Calculated properties

beta-F$_{2}$Sn(001), F-terminated, with Sn beneath, from the bulk band edges | HSE06 | EA 2.0 eV
MnP$_{4}$(110) [No. 9], P-terminated, with P, P, P and MnP$_{2}$ beneath, from the bulk band edges | r²SCAN | EA 4.5 eV